Calculated properties

trigonal Fr3KTe2O8 (space group P-3m1, trigonal); r2SCAN shifted to the HSE06 gap; long-wavelength refractive index 1.70; high-frequency dielectric constant ε∞ 2.88; index of refraction at 589 nm 1.72; zero-frequency electronic birefringence Δn(0) 0.033; optical anisotropy Δn (589 nm) 0.036; V-number 39
triclinic C26H26Cl4P2W (space group P-1, triclinic); r2SCAN+rVV10; cohesive energy Ec including the spin-orbit interaction 4.90 eV per atom
Zr2S3 (space group P21/m); r²SCAN; elastic stiffness constant C46 13.0 GPa
ZrTi4Ni2 (space group Cmmm); r²SCAN; mean atoms-in-molecules (AIM) basin volume for Zr 17.8 Å3; mean atoms-in-molecules (AIM) basin volume for Ti 13.7 Å3; mean atoms-in-molecules (AIM) basin volume for Ni 20.2 Å3
orthorhombic NaPaOSe2 (space group Cmcm, orthorhombic); r²SCAN; zz component of the Na electric-field-gradient tensor in its principal axis system 1.82 ×10²¹ V/m²; quadrupole asymmetry parameter for sodium 0.28; Na quadrupolar coupling constant CQ (absolute value) 4.58 MHz; highest nuclear quadrupole resonance frequency of sodium 2.32 MHz; zz component of the Pa electric-field-gradient tensor in its principal axis system -63.1 ×10²¹ V/m²; quadrupole asymmetry parameter for protactinium 0.13
trigonal SmDyCF2 (space group P3m1, trigonal); r²SCAN; mh (∥ ab) 1.8 m₀; hole effective mass along c 12 m₀
hexagonal Ti3Ni2Ga3 (space group P-62m, hexagonal); r²SCAN; zz component of the Ti electric-field-gradient tensor in its principal axis system 2.86 ×10²¹ V/m²; quadrupole asymmetry parameter for titanium 0.39; Ti quadrupolar coupling constant CQ (absolute value) 17.1 MHz; highest nuclear quadrupole resonance frequency of titanium 3.61 MHz; zz component of the Ni electric-field-gradient tensor in its principal axis system 1.43 ×10²¹ V/m²; quadrupole asymmetry parameter for nickel 0.00
monoclinic Ca2SiS4 (calcium thiosilicate) (space group P21, monoclinic); r²SCAN; formation enthalpy -1.73 eV per atom
orthorhombic Mg3In2Sn (space group Cmmm, orthorhombic); r²SCAN; zz component of the In electric-field-gradient tensor in its principal axis system -1.35 ×10²¹ V/m²; quadrupole asymmetry parameter for indium 0.39; In quadrupolar coupling constant CQ (absolute value) 25.3 MHz; highest nuclear quadrupole resonance frequency of indium 4.16 MHz; zz component of the Sn electric-field-gradient tensor in its principal axis system 6.11 ×10²¹ V/m²; quadrupole asymmetry parameter for tin 0.37
monoclinic SrPb2MnCl8 (space group P2/m, monoclinic); r2SCAN+U+rVV10; electron effective mass m* 0.93 m₀
LiTiON (space group Pmmn); r²SCAN; energy above the convex hull 12 meV/atom; cohesive energy Ec 5.71 eV per atom; mass density 3.88 g/cc
orthorhombic sodium tantalate (space group Pnma, orthorhombic); r²SCAN; linear pressure coefficient of Eg 39.0 meV/GPa; calculated ∂Eg/∂(ln V) -5.22 eV; calculated change in the smallest direct energy gap per unit volumetric strain -5.36 eV; inverse volume compressibility 134 GPa
LaY7O12 (space group I212121); r²SCAN; elastic stiffness constant C44 67.0 GPa; elastic stiffness constant C55 69.7 GPa; elastic stiffness constant C66 70.2 GPa
monoclinic Hf2RhIrAs2 (space group Pm, monoclinic); r²SCAN; occupation n_4s per As atom 1.6; barycentre of the filled part of the As 4s band referenced to the valence band edge Ev -11.80 eV; occupation n_4p per As atom 3.7; barycentre of the filled part of the As 4p band referenced to the valence band edge Ev -3.93 eV
orthorhombic Er3Ga5 (space group Pnma, orthorhombic); r²SCAN; mean atoms-in-molecules (AIM) basin volume for Er 17.0 Å3; mean atoms-in-molecules (AIM) basin volume for Ga 22.3 Å3
monoclinic C5H8N2O3 (space group P21, monoclinic); r2SCAN+rVV10; hole effective mass along b 4.1 m₀; effective hole mass 16° away from the [10−1] direction 5.6 m₀; effective hole mass 19° away from the [101] direction 12 m₀
orthorhombic Ba6AuZn5 (space group Cmmm, orthorhombic); r²SCAN; T_lum (film thickness 10 nm) 36 %; width of the hyperbolic region 0.00 eV; mean interband ε″ (800–2500 nm) 20
rhombohedral La2Pd6BSb (space group R-3m, rhombohedral); r²SCAN; density of states at the Fermi level with spin-orbit coupling 0.28 per eV per atom
triclinic Pd5Ag2Au2 (space group P-1, triclinic); r²SCAN; resistivity × MFP, worst axis 16.9 ×10⁻¹⁶ Ω m²
Ag3Au3Ga2 (space group Cmcm); r²SCAN; Re(ε) at 633 nm -19; imaginary permittivity ε″ at 633 nm 11
tetragonal Sc2RhGa (space group P4/mmm, tetragonal); r²SCAN; imaginary part of the interband dielectric function at 0.5 eV 58; imaginary part of the interband dielectric function at 0.75 eV 37; imaginary part of the interband dielectric function at 1 eV 17; imaginary part of the interband dielectric function at 1.25 eV 14; imaginary part of the interband dielectric function at 1.5 eV 18; imaginary part of the interband dielectric function at 2 eV 13
orthorhombic lithium titanyl phosphate; r²SCAN; bulk modulus K 111 GPa
monoclinic TiAsSe4 (space group C2/m, monoclinic); r2SCAN+rVV10; As quadrupolar coupling constant CQ (absolute value) 27.7 MHz; highest nuclear quadrupole resonance frequency of arsenic 14.3 MHz
triclinic KMnBr5 (space group P-1, triclinic); r2SCAN+U+rVV10 shifted to the HSE06 gap; calculated offset of the absorption onset above the band gap 0.17 eV; direct absorption edge (α = 10 μm⁻¹) 1.79 eV; α_direct at λ = 589 nm 21 per μm; ideal solar cell efficiency for a 0.5 μm thick absorber with direct absorption only 28.2 %
tetragonal Sr2Pd3CuGa4 (space group P-4m2, tetragonal); r²SCAN; width of the hyperbolic region 0.00 eV; mean interband ε″ (800–2500 nm) 41
Ti2Ni2RhIrAl2 (space group P-4m2); r²SCAN; mean atoms-in-molecules (AIM) basin volume for Ti 9.0 Å3; mean atoms-in-molecules (AIM) basin volume for Ni 14.6 Å3; mean atoms-in-molecules (AIM) basin volume for Rh 22.7 Å3; mean atoms-in-molecules (AIM) basin volume for Ir 25.5 Å3; mean atoms-in-molecules (AIM) basin volume for Al 6.2 Å3
La2Al2Se (space group R-3m); r2SCAN+rVV10; nearest-neighbour Al–Al distance 2.54 angstrom; nearest-neighbour La–Se distance 3.10 angstrom
tetragonal Mg5AuIn4 (space group P4/mmm, tetragonal); r²SCAN; resistivity × MFP, worst axis 11.6 ×10⁻¹⁶ Ω m²
orthorhombic Ba2SiS4 (barium thiosilicate) (space group Ama2, orthorhombic); r2SCAN+SOC; VB spin splitting 0.00 meV; SOC-induced conduction-band spin splitting 1 meV
triclinic C15H14FNO2 (space group P-1, triclinic); r2SCAN+rVV10; energy above the convex hull 218 meV/atom; cohesive energy Ec 5.05 eV per atom; mass density 1.44 g/cc
MnIrCuGa (space group F-43m); r²SCAN; volume 13.5 Å³ per atom
triclinic Cs2Ce3Br8 (space group P-1, triclinic); r2SCAN+U; zz component of the Cs electric-field-gradient tensor in its principal axis system -8.28 ×10²¹ V/m²; quadrupole asymmetry parameter for cesium 0.47; Cs quadrupolar coupling constant CQ (absolute value) 0.687 MHz; highest nuclear quadrupole resonance frequency of cesium 0.144 MHz